With LDA, we obtain for glaserite-type K3NaO8Se2 (-3% [1-100] uniaxial strain) a conduction-band effective mass of 0.54 m₀. With TASK, we obtain for InF3 (Pm-3m) a conduction-band effective mass of 0.47 m₀. With PBEsol, we obtain for ordered Mg0.75Zn0.25F2 (Imm2) a conduction-band effective mass of 0.54 m₀. With PBE, we obtain for GeN4Si2 (Pm) (-0.8% isotropic strain within the (001) plane) a conduction-band effective mass of 0.42 m₀. With PBEsol, we obtain for ordered Zr0.75Hf0.25O2 (P-4m2) (+1% isotropic strain within the (001) plane) a conduction-band effective mass of 0.79 m₀. Calculations on MgZnF4 (Cmmm) with PBE yield a conduction-band effective mass of 0.51 m₀. Calculations on Li5Cl4Br (I4/mmm) (at 8 GPa) with PW91 yield a conduction-band effective mass of 0.43 m₀. With PBEsol, we obtain for Sb2O5 (P21/c) (+0.8% biaxial strain in the (100) plane) (remark: doubtful: this method may have relaxed the cell to another structure than the given one) a conduction-band effective mass of 0.19 m₀. Calculations on LaNaO6Zr2 (I-42m) with r2SCAN (remark: doubtful) yield a conduction-band effective mass of 1.31 m₀. Calculations on LiNO3 (lithium nitrate) (R3m) with r2SCAN+D3(BJ) (remark: doubtful) yield a conduction-band effective mass of 2.42 m₀. Calculations on yavapaiite-type BaGeO8P2 (-3% [100] uniaxial strain) with PBEsol yield a conduction-band effective mass of 0.62 m₀. Calculations on CdPbSeTe (Pmm2) with PBE yield a conduction-band effective mass of 0.28 m₀. Calculations on LaLuO3 (lanthanum lutetium oxide) (P3m1) with PW91 yield a conduction-band effective mass of 1.22 m₀. With GFN1-xTB (tight binding), we obtain for ordered Ge0.5Si2.5N4 (Pm) (-1.5% isotropic strain within the (001) plane) a conduction-band effective mass of 0.83 m₀. With PBEsol, we obtain for Li5BiO (F-43m) (at 8 GPa) a conduction-band effective mass of 0.11 m₀. With r2SCAN, we obtain for CdMgO8Si2Zn2 (C2) (-1.5% equibiaxial strain in (010), other strain components zero) a conduction-band effective mass of 0.37 m₀.